Sr2Au4ZnGe3 (P-4m2); r²SCAN+SOC; mean density of states in a window of roughly ±0.4 eV centred on EF 0.386 states/eV per atom
LaCo2Zn5 (Immm); r2SCAN; mean density of states in a window of roughly ±0.4 eV centred on EF 0.613 states/eV per atom
CaIrCoSi2 (I-4m2), neutral Ca(Ir), periodic cell with 25 atoms; HSE06; mean density of states in a window of roughly ±0.4 eV centred on EF 0.313 states/eV per atom
Ga4AlPSb4 (R3m), Cd substituting for Ga (site 3 of 4), 1 in 12; HSE06; mean density of states in a window of roughly ±0.4 eV centred on EF 0.121 states/eV per atom
Ta2Al (I4_1/amd), Ti(Ta) (next to 6 Al and 6 Ta), substitution level 1/16; PBEsol; mean density of states in a window of roughly ±0.4 eV centred on EF 0.549 states/eV per atom
Ca2RhN2 (I4/mmm), neutral Ca(Rh), periodic cell with 25 atoms; HSE06; mean density of states in a window of roughly ±0.4 eV centred on EF 0.402 states/eV per atom
TiCrAl6 (P4/mmm), neutral Va(Cr), periodic cell with 32 atoms; HSE06; mean density of states in a window of roughly ±0.4 eV centred on EF 0.266 states/eV per atom; DOS spin polarization near EF -23.99 %; net spin magnetization integrated over the cell 5.811 Bohr magnetons; largest on-site spin moment 3.226 Bohr magnetons
YPt2Zn (P4/mmm), neutral Va(Y), periodic cell with 32 atoms; HSE06; mean density of states in a window of roughly ±0.4 eV centred on EF 0.248 states/eV per atom
Ti2In (I4/mmm); r2SCAN; mean density of states in a window of roughly ±0.4 eV centred on EF 0.857 states/eV per atom
Pd4NiCuSn2 (Pmmm), neutral Va(Sn), periodic cell with 32 atoms; vdW-DF2 (remark: doubtful: the average over energy may be far from the value at the Fermi level itself, and can even change the other way); mean density of states in a window of roughly ±0.4 eV centred on EF 0.413 states/eV per atom
Zr3GaN2 (P6_3/mmc), Zn(Ga), substitution level 1/6; PBEsol; mean density of states in a window of roughly ±0.4 eV centred on EF 0.474 states/eV per atom
CaCuO2 (P4/mmm), Sn(Cu), 12.5% Sn doping; HSE06; mean density of states in a window of roughly ±0.4 eV centred on EF 0.073 states/eV per atom
Sr3CaZn2 (P4/mmm), neutral N(i), periodic cell with 24 atoms; HSE06; mean density of states in a window of roughly ±0.4 eV centred on EF 0.630 states/eV per atom
Ba2Pt5Cu5 (Pmmm), neutral Va(Cu) (next to 4 Cu and 4 Pt), periodic cell with 24 atoms; vdW-DF3-opt2; mean density of states in a window of roughly ±0.4 eV centred on EF 0.453 states/eV per atom
Zr4Ru7Si6 (Im-3m); r2SCAN; mean density of states in a window of roughly ±0.4 eV centred on EF 0.600 states/eV per atom
ZrTiCu (P4/nmm); HSE06; mean density of states in a window of roughly ±0.4 eV centred on EF 0.505 states/eV per atom
Ti2GaC (R-3m), neutral C(i), periodic cell with 64 atoms; PBEsol; mean density of states in a window of roughly ±0.4 eV centred on EF 0.406 states/eV per atom
rock-salt HfN (Fm-3m), Ga substituting for Hf, 1 in 16; LDA (VWN); mean density of states in a window of roughly ±0.4 eV centred on EF 0.303 states/eV per atom
OsOCl2 (Immm); HSE06+D3(BJ); mean density of states in a window of roughly ±0.4 eV centred on EF 0.148 states/eV per atom
Mn2CoB2 (Cmmm), Ni(Mn), 25% Ni doping; r2SCAN; mean density of states in a window of roughly ±0.4 eV centred on EF 0.463 states/eV per atom; DOS spin polarization near EF -2.79 %; net spin magnetization integrated over the cell 10.34 Bohr magnetons; largest on-site spin moment 2.586 Bohr magnetons
Zr4InGe (P4/mcc); r2SCAN; mean density of states in a window of roughly ±0.4 eV centred on EF 0.800 states/eV per atom
caesium hexachloroosmate (Cs2OsCl6) (Fm-3m), neutral Va(Os), periodic cell with 36 atoms; PBEsol; mean density of states in a window of roughly ±0.4 eV centred on EF 0.702 states/eV per atom; DOS spin polarization near EF -9.83 %; net spin magnetization integrated over the cell 7.893 Bohr magnetons; largest on-site spin moment 1.857 Bohr magnetons
TaW3S2Se6 (Pm); LDA; mean density of states in a window of roughly ±0.4 eV centred on EF 0.280 states/eV per atom
Co5Ag3 (P3m1); WC; mean density of states in a window of roughly ±0.4 eV centred on EF 0.942 states/eV per atom; DOS spin polarization near EF -65.92 %; largest on-site spin moment 1.760 Bohr magnetons